gas-phase ion-pair formation e⁻ + SeHEt → SeH⁻ + C2H5⁺ + e⁻ / CCSD(T)//ωB97X-D3(BJ) (remark: not checked against measurements) / thermochemical threshold energy at 0 K 8.58 eV
single Bi atom on freestanding pristine monolayer 1H-MoS2, transition state for permeation through the layer / r2SCAN+rVV10 / deformation energy of the sheet 8.84 eV
PdSn (space group Pnma), r2SCAN structure, axes b < a < c / PBEsol + Boltzmann transport with a constant relaxation time (remark: the same calculation in r2SCAN missed its lab check on Hall coefficients for a constant mean free path; a component's sign depends on the scattering that is assumed) / ordinary weak-field Hall coefficient at 295 K (negative if electron-like) (field along a) -0.052 ×10⁻¹⁰ m³/C / ordinary weak-field Hall coefficient at 295 K (negative if electron-like) (field along b) -3.51 ×10⁻¹⁰ m³/C / ordinary weak-field Hall coefficient at 295 K (negative if electron-like) (field along c) 0.050 ×10⁻¹⁰ m³/C / ordinary weak-field Hall coefficient at 295 K (negative if electron-like) (averaged over directions) -1.17 ×10⁻¹⁰ m³/C
a-InGaZnO4 obtained at a quenching rate of 3 K ps⁻¹, In atom (bonded to 6 O; 4.00 Å from the defect) at an O vacancy (charge +2; the missing O was bonded to 2 In and 1 Ga; nearest metals In at 2.5 Å, In at 2.6 Å, Ga at 2.6 Å, Ga at 3.2 Å and Zn at 3.2 Å) / HSE06 on r2SCAN geometries (remark: such values missed their lab check, which had only other elements; a learned potential made the glass) / quadrupole coupling C_Q of ¹¹⁵In 261 MHz
fluorinated monoclinic ZrO2(-111), with 18.0 F per nm², band of the Zr-F stretch of F bonded to two Zr (mixed with the antisymmetric Zr-F stretch of F bonded to three Zr; skeletal bend at Zr bonded to five F and three O; 6 modes per cell), supercell cross-section 1.3 nm² / DFT-PBEsol (remark: not checked against measurements; less sure, as it couples to atoms that were held; rough, from few k-points) / infrared intensity (per cell, summed over both in-plane directions) 740 km/mol
Ru (space group P63/mmc, #194), four-layer cubic inclusion on (0001), both boundaries taken together / RPBE on r2SCAN geometries (remark: not checked against measurements) / fault energy 1183 mJ/m²
Si, C_Si–As_Si pair, defect charge -1, point group C3v / HSE06 at r2SCAN's lattice / mean distance from C to 3 Si neighbours (for the defect's C, 64-site cell, one k-point) 1.872 Å
aqueous cleavage of the Si-Si bond of Si(SiH3)(CH3)(OH)-SiH3 (a cluster model of silicon with carbon) by F⁻, 1 M etchant, 3 more waters treated explicitly, associative channel / ωB97M-V/SMD//B3LYP-D4 (remark: this method missed its lab check) / Gibbs energy of the product complex relative to the separated reactants (25 °C) -66.7 kJ/mol
the reaction Ni(Me-amd)* + H* → Ni* + HMe-amd* on Al/Ni-terminated NiAl(110), HMe-amd: N,N'-dimethylacetamidine, Me-amd: N,N'-dimethylacetamidinate / optB88-vdW//rev-vdW-DF2 (remark: the same calculation in rev-vdW-DF2 missed its lab check; the saddle is only one stage's, and another may be higher; DFT didn't follow the whole path) / activation barrier from the separately adsorbed reactants 1.13 eV
gaseous AlFCl2 / RPBE//r2SCAN+rVV10 (remark: only r2SCAN+rVV10 has a lab check's verdict) / dimerisation energy (per dimer, negative if bound) -1.43 eV
W(100) slab with a single Sb-for-W substitution at 4.6 Å depth / BEEF-vdW on rescaled rev-vdW-DF2 geometries (remark: the same calculation in rev-vdW-DF2 missed its lab check on pure metals) / substitution energy (Sb taken from gaseous SbH3 minus 3/2 H2, W returned to solid W) 1.23 eV
non-crystalline SiC hydrogenated to 42 at.% H (cell formula Si40C44H60), reaction Si-Si + HCl → Si-Cl + H-Si of one molecule with one Si-Si bond, at one 2.39 Å bond picked as typical, with the attacked Si bonded to 2 C and 2 Si, and the leaving Si to 1 H, 2 C and 1 Si at angles of 98°, 116° and 116° to the bond / rev-vdW-DF2 on r2SCAN+rVV10 geometries (remark: not checked against measurements; the glass is a bond-switching model) / energy of the molecule beside the bond before it reacts (relative to the free gas and the empty glass) 0.30 eV
La-doped HfO2/SiO2 gate stack on Si(001), Si atom (bonded to 4 O at 1.59 to 1.62 Å; 1.7 Å into the amorphous SiO2 from the Si/SiO2 interface at the channel's upper face) in a stack / r2SCAN ΔSCF on HSE06 geometries (remark: atoms' shifts narrowly missed their lab check; one small model of the interface; the frozen core made Si's shifts 12% too large in test molecules; includes this model's interface dipole) / core-level Si 2p binding-energy shift (relative to the mean line inside the Si) 3.81 eV
Cu (space group Fm-3m, #225), step running along the [001] direction on the (110) facet, 6-fold coordinated Cu atom (neighbors within 3.03 Å) on the stepped (430) surface with 8.8 Å wide terraces and unreconstructed single-layer steps / DFT-PBEsol / outward displacement from the bulk site (normal to the vicinal surface) -0.14 Å / mean change in its bond lengths from the bulk -2.7 % / centre of its occupied d states (relative to the Fermi level) -2.30 eV
a-In–Ga–Zn–O with cation ratio In:Ga:Zn = 1:2:1, interstitial H (charge 0; as H on metal; nearest metals Zn at 1.8 Å, Ga at 2.5 Å, Ga at 2.9 Å, Ga at 3.0 Å and Ga at 3.1 Å) / HSE06 on r2SCAN geometries (remark: not checked against measurements; a learned potential made the glass; this form is never the stable one in HSE06) / standard deviation of the whole ESR pattern from In, Ga and H hyperfine splittings 21.2 mT / standard deviation of the whole ESR pattern from In, Ga and H hyperfine splittings (without the nucleus that adds most) 3.2 mT / participation ratio of the spin (as a share of a cell of about 170 atoms) 0.024
fluorinated α-Al2O3(0001) with 15.3 F/nm², ligand transfer F* + SiHCl(CH3)2 → H* + SiFCl(CH3)2, which hands H to a top Al atom (originally bonded to 3 O and 3 F), 1.37 nm^2 surface supercell / rev-vdW-DF2//r2SCAN+rVV10 (remark: r2SCAN+rVV10 missed its lab check on barriers) / activation barrier (from the adsorbed state) 2.97 eV / transition-state energy (relative to the separated reactants) 2.72 eV / reverse barrier (from the adsorbed products) 2.40 eV / overall barrier (largest rise from any state to a later one, desorption included) 2.97 eV